First-principles data

According to r2SCAN, tetragonal TiFeCo2 [P4/mmm, no. 123] has a magnetic moment of 1.39 μB/atom.
According to r²SCAN+rVV10, C18H20MnN4O6S2 [P-1] has a per-atom electron population of the occupied C(2p) states of 2.5, an occupied C 2p band center relative to the valence band maximum of -6.45 eV, a per-atom electron population of the occupied O(2p) states of 4.8, an occupied O 2p band center relative to the valence band maximum of -5.01 eV, a per-atom electron population of the occupied S(3p) states of 4.3 and an occupied S 3p band center relative to the valence band maximum of -2.97 eV.